compound	symmetry	case	functional	remark	result
wurtzite aluminum nitride	-	Ni(Al) center, charge state 0, 3 unpaired spins	r2SCAN + T-matrix	not checked against measurements; leaves out scattering by the defect's spin or reorientation	lowest resonant phonon-scattering frequency (sharp or broad, from the scattering phase shifts) 5.7 THz
zinc-blende gallium arsenide	No. 216	Ga(As)–Ga(As) center, charge -1, spin 1/2, about C1 symmetry, nucleus: Ga with 4 Ga at 2.39 to 2.55 Å, part of the defect and with the most spin	DD-PBE0 on HSE06 geometries	sensitive to the k-mesh	net spin on the atom (in its Voronoi cell) 0.189 electrons
α-cristobalite SiO2(101) with 4.9 single silanols per nm²	-	reaction La-O-H* + GaMe3 → La-O-GaMe2* + CH4 (next cycle's ligand exchange; following O-H* + LaCp3 → O-La(C5H5)2* + CpH and then O-La(C5H5)2* + H2O → O-La(C5H5)(OH)* + CpH and then O-La(C5H5)(OH)* + H2O → O-La(OH)2* + CpH; the grafted La is bonded to two O and two OH of the surface), 1.63 nm² cell	rev-vdW-DF2//r2SCAN+rVV10	not checked against measurements; the starting surface has a lower form	adsorption energy before reaction (negative if bound) -1.16 eV; reaction energy (from the separated reactants to the separated products) -1.11 eV; reaction energy (from the separated reactants to the separated products, at the best site found) -1.26 eV; reaction energy (from the separated reactants to the adsorbed products, before desorption) -1.19 eV; desorption energy of the gaseous product 0.08 eV
zinc-blende SiGe	-	Au(Si) center, an ordered alloy, charge 0, spin 1/2, about Cs symmetry, nucleus: Si with 4 Ge at 2.35 to 2.40 Å, 4.78 Å from the atom with the most spin	PBEsol on HSE06 geometries	not the lowest state that a search found; the ground state is unsure; sensitive to the k-mesh	net spin on the atom (in its Voronoi cell) -0.001 electrons